Calculations on Ge2Sb in C2/m with r²SCAN yield a volumetric mass density of 5.32 g/cm³, an energy relative to competing phases of 62 meV atom⁻¹ and a cohesive energy of 3.37 eV atom⁻¹.